At the r2SCAN+rVV10 level, the reaction Si-N + H2O → Si-OH + H-N of one molecule with one Si-N bond in amorphous Hf2Si2O5N2 (at one 1.69 Å bond picked as typical, with the attacked Si bonded to 3 O and 1 N, and the leaving N to 2 Si and 1 Hf at angles of 121° and 139° to the bond) (remark: barely checked against measurements; a learned potential made the glass; other bonds change too; probably about 0.2 eV too low, to judge by coupled cluster on molecules; the search is unsure in glasses with a metal; includes the molecule's move from another atom, where it may react more easily; the attacked bond doesn't fully break) shows an energy barrier relative to the most stable pre-reaction complex at the bond of 2.36 eV.
According to ωB97M-V//r2SCAN+rVV10, the reaction Hacac → acac* + H* (by O-H scission, opening one of the surface's Si-N bonds; Hacac = acetylacetone (enol)) on amorphous Si$_{3}$N$_{4}$ surface with 4.3 NH$_{2}$ nm⁻² and 4.3 NH nm⁻² (lateral cell area: 1.16 nm²) (remark: r2SCAN+rVV10 missed its lab check on barriers; its edge-sharing tetrahedra may be unusually reactive; one patch of a glass that a learned potential made; the slab has a lower form) has an activation barrier relative to the adsorbed state of 0.30 eV and an energy of the transition state with respect to the separated reactants of -0.46 eV.